Simulation summary

- Mn6Ni5CuAl4 (R3m): DFT (r2SCAN) volume 13 Å³/atom